We ran r²SCAN on LaIrInGa4 (#123) and found that its density of states at the Fermi level with spin-orbit coupling is 0.29 per eV per atom. We ran r²SCAN on Rh3Ir4Pt2 (#12) and found that its density of states at the Fermi level with spin-orbit coupling is 1.14 per eV per atom and its atomization energy per atom with SOC is 5.75 eV atom⁻¹. We ran r²SCAN on V2FePt6 (P-62m) and found that its density of states at the Fermi level with spin-orbit coupling is 0.66 per eV per atom and its atomization energy per atom with SOC is 5.39 eV atom⁻¹. When Ba3Pd7Pt2 (#166) is calculated with r²SCAN, the density of states at the Fermi level with spin-orbit coupling is 0.72 per eV per atom. When La4Pt6O19 (#197) is calculated with r²SCAN, the density of states at the Fermi level with spin-orbit coupling is 0.38 per eV per atom and the atomization energy per atom with SOC is 5.26 eV atom⁻¹. We ran r²SCAN on Hf3Ti2Sn (#65) and found that its density of states at the Fermi level with spin-orbit coupling is 0.52 per eV per atom. We ran r²SCAN on Mo2RhIr (#25) and found that its density of states at the Fermi level with spin-orbit coupling is 0.69 per eV per atom. We ran r²SCAN on Hf2V2C3 (#12) and found that its density of states at the Fermi level with spin-orbit coupling is 0.37 per eV per atom and its atomization energy per atom with SOC is 7.15 eV atom⁻¹. We ran r²SCAN on MgAg2Sn (#123) and found that its density of states at the Fermi level with spin-orbit coupling is 0.32 per eV per atom. We ran r²SCAN on Ba2AuGa3 (#69) and found that its density of states at the Fermi level with spin-orbit coupling is 0.53 per eV per atom. We ran r²SCAN on Ca2LaPt9 (#166) and found that its density of states at the Fermi level with spin-orbit coupling is 0.59 per eV per atom and its atomization energy per atom with SOC is 5.43 eV atom⁻¹. When VPt7 (#139) is calculated with r²SCAN, the density of states at the Fermi level with spin-orbit coupling is 1.11 per eV per atom and the atomization energy per atom with SOC is 5.37 eV atom⁻¹. We ran r²SCAN on inverse perovskite Ca3TlN and found that its density of states at the Fermi level with spin-orbit coupling is 0.55 per eV per atom. We ran r²SCAN on Ba2Sr6IrPd (#225) and found that its density of states at the Fermi level with spin-orbit coupling is 0.68 per eV per atom. When Sc3Rh2PdSn3 (#189) is calculated with r²SCAN, the density of states at the Fermi level with spin-orbit coupling is 0.25 per eV per atom. We ran r²SCAN on Nb3WMo (#12) and found that its density of states at the Fermi level with spin-orbit coupling is 0.73 per eV per atom.